Compound  Space group  System  Method  Mean density of states in a window of roughly ±0.4 eV centred on EF [states/eV per atom]
cubic Pd₁₆Se₇  I-43m  Pt(Pd) defect (6-fold site), 1 of 32 replaced  r²SCAN  0.565
tetragonal MgLaRhGe₂  I-4m2  Sr(La) defect, 1 of 5 replaced  r²SCAN+SOC  0.509
BaAgCuSb2  P4/nmm  -  GAM  0.339
tetragonal WPd₃  I4/mmm  -  rMS-RPBEl  0.626
trigonal La₃Rh₉B₂Sb  P-3m1  Cl(B) defect, 1 of 4 replaced  r²SCAN+SOC  0.590
hexagonal titanium diboride  -  -  r²SCAN  0.135
WMo2AlN4  P3m1  neutral Mo vacancy (site 1 of 2), 32-atom cell  r²SCAN  0.401
monoclinic Ti₅O  C2/c  -  SG4  0.883